fluorinated β-Ga₂O₃(010) with 2.9 terminal F/nm² and 8.7 bridging F/nm², surface F atom (bonded to Ga, and to Si of the adsorbate; 0.1 Å below the adsorbate-free surface's top heavy atom) beside reacted SiMe3Cl (split into C3H9Si (on F) and Cl (on Ga)), at a coverage of 0.73/nm²; r2SCAN on r2SCAN+rVV10 geometries (remark: the surface is metastable, as it has a lower form; other products may be lower); ground-state Bader charge of F: -0.85 e; Bader charge on F in the core-hole state, including the charge of the hole: -0.07 e
Th diffusion along the coincidence interface of Ir(111) with N-terminated wurtzite AlN(000-1), 4:3 coincidence cell, rotation angle 30°, AlN strained by 1% and 1%; GGA-PBEsol (remark: the same calculation in r2SCAN missed its lab check; an idealized interface); Th_Ir–V_Ir pair migration barrier along [1̄01]: 3.17 eV; Th_Ir–V_Ir pair migration barrier along [12̄1]: 3.17 eV
single Sb-for-Ni substitution 4.3 Å under the terminating Al plane of NiAl(100); rev-vdW-DF2; height of the antimony atom over the uppermost atoms of the pristine surface: -4.04 Å; Sb displacement from the ideal lattice site: 0.27 Å; nearest-neighbor Sb–Ni distance: 2.57 Å; nearest-neighbor Sb–Al distance: 2.75 Å; Bader net atomic charge Q(Sb): -1.11 e; maximum host-atom displacement: 0.54 Å
Sb solute atom in the [001]-tilt Σ5 (310) symmetric grain boundary of bcc Mo, 1 solute atom per 0.78 nm²; RPBE (remark: only its sign in r2SCAN was checked against measurements); Rice-Wang strengthening energy per solute atom (positive = strengthening, negative = embrittling), solute left at its as-cleaved site: -2.40 eV
O vacancy near the interface between monoclinic HfO₂(001) and amorphous SiO₂, HfO₂ on top, depth in a-SiO₂ = 6.2 Å, relative to interface 1; r²SCAN (remark: one site in one model; a metastable level in HSE06; the same calculation in HSE06 missed its lab check); Et − EV (+1/0, m-HfO₂): 0.51 eV
clean Re(0001), reaction TiCl4 → TiCl3* + Cl* (dissociative adsorption), surface cell area 1.05 nm²; r2SCAN+rVV10 (remark: this method missed its lab check on barriers; a higher saddle may lie on the way; other bonds change too; the saddle covers only a later part of the step); Ea (relative to the adsorbed state): 0.40 eV; ETS relative to separated reactants: -2.77 eV
Os2Al3 (I4/mmm), free-standing 1.06 nm diameter [100] nanowire, 20 atoms per repeat, as Al12Os8; r²SCAN (remark: magnetic here, unlike the bulk, perhaps spuriously; functionals differ widely on its moments); Fermi-level DOS per atom: 0.436 states/(eV atom)
grain-boundary diffusion of Zn along the (112̄4)[11̄00] symmetric tilt boundary of hcp Ru; RPBE (remark: the same calculation in r2SCAN missed its lab check); Arrhenius activation energy for diffusion along [11̄00], including any point-defect formation term: 2.81 eV; Arrhenius activation energy for diffusion along [224̄3̄], including any point-defect formation term: 2.51 eV; activation energy in the easiest direction minus the bulk value: -1.89 eV; activation enthalpy of s·δ·Dgb relative to volume diffusion, lowest-energy direction: -2.63 eV
alpha-Al2O3 (R-3c), Be on Al's site, net spin 2 μB at charge +1 and 1 μB at charge 0; DD-r2SCAN (remark: such values missed their lab check); emission linewidth at 0 K for electron capture by the +1 charge state: 0.79 eV
Si2N2O (Cmc21), cleavage on the (100) plane, sinoite structure, axes c < b < a, a cut that shares one atomic plane's atoms between the two sides, with O outermost on both sides; PBEsol on rescaled r2SCAN geometries (remark: not checked against measurements; may be of another magnetic state; this cut was chosen for its relaxed work, and a flat one may break fewer bonds); ideal work of separation W_sep to create two unrelaxed surfaces: 6.30 J m-2; critical stress σc for rigid cleavage, estimated at the r²SCAN peak-stress opening: 51.5 GPa
clean Au(111), surface Au atom (bonded to 9 Au, and to Si of the adsorbate; 0.1 Å above the adsorbate-free surface's top heavy atom) beside the adsorbed product of the step SiH4 → SiH3* + H*, at a coverage of 0.86/nm²; r2SCAN on r2SCAN+rVV10 geometries (remark: the real surface's full reconstruction is left out; the product may have lower forms); ground-state Bader charge of Au: -0.47 e; Bader charge on Au in the core-hole state, including the charge of the hole: -0.09 e
reaction Ir(EtCp)(chd)* → Ir(EtCp)* + chd* on Ir(111) precovered with 5.6 CO per nm², 1.61 nm² cell, chd: 1,3-cyclohexadiene; harmonic transition-state theory on rev-vdW-DF2 (remark: this method missed its lab check on clean surfaces' barriers; the barrier may be too high, as the path starts above the reactants' lowest state; any barrier to entering the layer is left out; DFT didn't follow the whole path; may be too fast, as any rise to the separated fragments isn't counted); log10 of the reactive sticking coefficient at 300 °C, neglecting site blocking by the layer: -6.7
reaction cyclo[CH2CHCHCHCHCH]* → C6H6* + H* on Mo/Si-terminated tetragonal MoSi2(110); r2SCAN+rVV10//rev-vdW-DF2 (remark: not checked against measurements); ΔrE for separately adsorbed species: 0.22 eV
C-type Sc₂O₃, Ti at an interstitial site (Tiᵢ), chemical potentials referenced to the elemental phases; rev-vdW-DF2 with HSE06 band edges (remark: a lower state may be missing; an unsure finite-size correction; not checked against measurements); defect formation enthalpy with the Fermi energy at midgap: 0.75 eV; stable charge state q at midgap EF: 3 e
surface reaction Si₃H₈_ad → SiH₃SiHSiH₃_ad + H_ad on Si-terminated Mo₃Si(110) in the presence of 14.8 coadsorbed F per nm², 1.35 nm² surface supercell; rev-vdW-DF2 (remark: this method missed its lab check on clean surfaces' barriers; the surface itself rearranges; counts from the reactant's rearranged layer; may include a further rebuilding of the surface; it binds differently on the clean surface); transition-state energy relative to that on the clean surface, both referenced to the gas phase: 2.38 eV
clean Al(111), ordered monolayer of the sulfonic acid C6H6O3S (R-SO3H → RSO3* + ½ H2, R = phenyl), grafting density 3.63 molecules/nm², 1 per simulation cell; rev-vdW-DF2 (remark: this kind of calculation missed its lab check; such changes were mostly too negative; a thicker slab binds a little more weakly); work function shift relative to the uncoated surface: -1.50 eV
zinc-blende InP (F-43m), Be on In's site next to a vacancy of P, charge 0, atom: Be with 3 P at 2.14 Å, part of the defect; r2SCAN ΔSCF (remark: such values missed their lab check, which had only other elements; one k-point can split like atoms by about 0.3 eV); ΔEB(Be 1s) relative to Be_In (q = -1): 0.58 eV
clean GaN(101̄0), F atom (bonded to 2 Ga of the surface) of reacted NF3 (split into N2 (with N from the slab, on Ga) and 3 × F (on Ga)), at a coverage of 1.01/nm²; r2SCAN on r2SCAN+rVV10 geometries (remark: other products may be lower); ground-state Bader charge of F: -0.77 e; Bader charge on F in the core-hole state, including the charge of the hole: -0.04 e; number of electrons gained by the adsorbate on core-hole formation from Bader analysis, which overestimates the charge transfer: 0.30
the reaction NiCl2* → NiCl* + Cl* on Ni/Si-terminated NiSi(111) precovered with 2.6 H per nm², 1.16 nm² cell; RPBE//rev-vdW-DF2 (remark: the layer rearranges into a higher form than its reference, and a lower one may exist; it may split as it lands); forward activation barrier from the adsorbed reactant: 0.50 eV
HfO₂ on Al₂O₃ (both amorphous), O atom (bonded to 2 Al at 1.77 to 1.78 Å and 1 Hf at 2.04 Å; 3.7 Å from the defect's centre; 1.0 Å into the amorphous Al2O3 from the interface) at interstitial H (charge +1; 0.7 Å into the amorphous HfO2 from the interface) in a stack; PBEsol ΔSCF on HSE06 geometries (remark: atoms' shifts narrowly missed their lab check; one small model of the interface; includes a wider rearrangement of the stack); O 1s core-level shift with respect to the mean binding energy in the interior of a-Al₂O₃ without the defect: 0.70 eV; initial-state O 1s CLS vs. the mean line of the defect-free a-Al₂O₃ interior: 0.80 eV; O 1s CLS, screening part (ref. mean line inside defect-free a-Al₂O₃): -0.10 eV
reaction of [Sc(SO₄)(H₂O)₅]⁺ with H₂O in water to give [Sc(SO₄)(OH)(H₂O)₅] and H⁺, ligand, in any protonation state: sulfate; ωB97M-V/SMD//B3LYP-D4 with 12 explicit outer waters (remark: this method missed its lab check; the method's mean absolute error on like measurements is 1.6 log units); dissociation constant (pKa, 25 °C): 6.9; standard Gibbs free energy change for the reaction at 25 °C: 39.5 kJ mol⁻¹
α-cristobalite SiO₂(101) surface with 4.9 single silanol groups per nm², those unreacted O-H bonds that were held in place (4 per cell) around the step O-HfBr3* + H → O-HfBr2* + HBr (earlier: HfBr4 binds at O-H and loses Br as HBr), 1.6 nm² supercell; finite-field PBEsol (remark: not checked against measurements; each bond is taken as a local mode); integrated molar absorption coefficient summed over their IR stretching bands (before the step, field normal to the surface): 31 km/mol
Si, Bi–vacancy pair (E center) (Bi_Si–V_Si), charge +1, spin 1, about Cs symmetry, nucleus: Si with 4 Si at 2.36 to 2.37 Å, 3.83 Å from the atom with the most spin, mean of 2 alike; HSE (remark: the ground state is unsure); Voronoi spin population of the atom: 0.033 electrons; net s-electron spin within the atom's projector augmented-wave sphere: 0.003 electrons; p contribution to the site's PAW-sphere spin magnetisation: 0.012 electrons; atomic d spin population ρd (PAW sphere): 0.001 electrons
amorphous oxide of Ga and Zn in the atomic ratio 1:2, O atom (bonded to 2 Ga and 2 Zn; to 1 Ga and 2 Zn without the defect; 3.17 Å from the defect) at an O vacancy (charge 0; the missing O was bonded to 1 Ga and 3 Zn; nearest metals Ga at 1.4 Å, Zn at 2.0 Å, Zn at 2.4 Å, Zn at 2.5 Å and Ga at 3.4 Å); HSE06 on r2SCAN geometries (remark: such values missed their lab check; a learned potential made the glass; includes a lasting rearrangement of the glass); oxygen-17 quadrupolar coupling C_Q: 3.53 MHz